Computed values

[ωB97M-V/SMD//B3LYP-D4 with no outer waters] [Co(C6H4O7)(H2O)3]− in water, octahedral, singlet, ligand bound by 1 alcohol O and 2 carboxyl O; ligand, in any protonation state: citrate: bond order (Wiberg) of Co with the ligand's alcohol O = 0.59, min. WBI, Co–O(ligand carboxyl) = 0.41, highest Co–O(carboxyl) Wiberg bond order = 0.45, WBI_min(Co–OH2) = 0.22, highest WBI among the Co–H2O bonds = 0.29